Task: estimate the r2SCAN result for trigonal HfNbSi₂C₄ (P3m1, no. 156) (under biaxial strain of -1.5% in the (0001) plane).
Answer: V/N 12.4 Å³/atom

Q: What does r2SCAN give for monoclinic B₅N₂SbPAs (Cm, no. 8)?
A: The average distance from P to its 4 nearest neighbors is 1.973 angstrom and the average distance from Sb to its 4 nearest neighbors is 2.190 angstrom.

Q: What does r2SCAN+rVV10 give for tetragonal WOCl₄ (tungsten oxytetrachloride) (I4, no. 79) (under biaxial strain of +0.5% in the (001) plane)?
A: The strain energy is 0.091 meV per atom and the average in-plane stress (tensile positive) is 0.124 GPa.

Q: What does r2SCAN+D3(BJ) give for monoclinic Ag₃AuTeSe (Cm, no. 8)?
A: The V/N is 24.9 Å³/atom.

Task: estimate the PBEsol+D3 result for Ga3AlN2P2 (Amm2).
Answer: E_f -0.51 eV atom⁻¹

Task: estimate the LDA result for InGa2AlAs4 (P3m1) (remark: without LO-TO splitting).
Answer: ω_max(Γ) 369 cm^-1

Q: What does MGGAC give for trigonal InAl₂PBi₂ (P3m1, no. 156)?
A: The average DOS within approximately ±0.2 eV of the Fermi level is 0.040 states/eV per atom.

Q: What does PBEsol give for monoclinic Nb₈Ag₃Pd (C2/m, no. 12)?
A: The V/N is 16.9 Å³/atom.

Task: estimate the MACE-MPA-0 (machine-learned potential) result for CuInAl2Ga2O8 (Imm2).
Answer: V/N 10.8 Å³/atom

Task: estimate the PBEsol result for cubic Mg₃CdTe₄ (P-43m, no. 215) (remark: without LO-TO splitting).
Answer: ω_max(Γ) 266 cm^-1

Task: estimate the r2SCAN50+SOC result for monoclinic HgZn₃SSe₃ (Cm, no. 8).
Answer: V/N 23.1 Å³/atom

Q: What does optB86b-vdW give for monoclinic SnZnSe₂ (Cm, no. 8) (remark: doubtful: it includes the strain energy of another functional's geometry)?
A: The E_f is -0.44 eV atom⁻¹.

Q: What does r2SCAN give for rhombohedral InAl₄N₂P₃ (R3m, no. 160) (under biaxial strain of +3% in the (10-10) plane)?
A: The out-of-plane strain ε⊥ for the (10-10) orientation is -2.107 %.

Task: estimate the MEAM (force field) result for Nb (Fddd) (at 3 GPa) (remark: doubtful: it relaxed to a cell whose proportions differ from the given one's by over 8%).
Answer: min. optical phonon freq. at Γ (imag. as negative) 77.04 cm^-1

Task: estimate the LDA result for layered perovskite rubidium tetrafluoromanganate(II) (remark: not the ground state).
Answer: net magnetization 0.71 μ_B/atom

Task: estimate the r2SCAN result for trigonal Pb₂MgS₃ (P-3m1, no. 164).
Answer: min. optical phonon freq. at Γ (imag. as negative) 46.02 cm^-1, orientation-averaged phonon thermal conductivity at 300 K 1.313 W/(m·K), lattice thermal conductivity perpendicular to the c axis at 300 K 1.189 W/(m·K), c-axis lattice thermal conductivity at 300 K 1.560 W/(m·K) and isotopically pure lattice thermal conductivity κ_pure at 300 K, averaged over x, y and z 1.315 W/(m·K)

Q: What does HSE06 give for YNi3Cu2 (P6/mmm) (+0.75% biaxial strain in the (0001) plane)?
A: The average DOS within approximately ±0.2 eV of the Fermi level is 0.408 states/eV per atom, the strain energy is 1.179 meV per atom and the average in-plane stress (tensile positive) is 1.818 GPa.

Task: estimate the PET-OMat-S (machine-learned potential) result for cubic AgCr₄NiTe₈ (F-43m, no. 216).
Answer: longitudinal wave velocity of the polycrystalline aggregate 3.348 km/s, isotropic aggregate VS 1.524 km/s and Debye temperature from elastic constants 173.4 K

Task: estimate the r2SCAN+D3(BJ) result for monoclinic NaTaOCl₄ (C2, no. 5) (under biaxial strain of -2.4% in the (100) plane) (remark: without LO-TO splitting).
Answer: ω_max(Γ) 598 cm^-1

Task: estimate the GLLB-SC result for trigonal Ti₂CN₄ (P-3m1, no. 164).
Answer: electron band mass 1.06 m₀

Task: estimate the r2SCAN result for trigonal Al₃PAsSb (P3m1, no. 156) (under biaxial strain of +2.4% in the (11-20) plane).
Answer: V/N 25.0 Å³/atom

Q: What does SOGGA give for tetragonal TiCo₄Cu₃ (I4/mmm, no. 139)?
A: The net magnetization is 0.58 μ_B/atom.

Q: What does r2SCAN give for tetragonal Ca₂Zn₃S₄Se (I-4m2, no. 119)?
A: The volumetric mass density is 3.322 g/cm^3, the mean nearest-neighbor separation is 2.475 angstrom, the unit cell dimension a is 4.032 angstrom, the lattice parameter c is 29.74 angstrom and the average of the 4 shortest interatomic distances from the Ca site is 2.728 angstrom.

Task: estimate the r2SCAN result for rhombohedral Sc₅Al₃N₈ (R-3m, no. 166).
Answer: hole effective mass (harmonic mean over directions) 0.458 m₀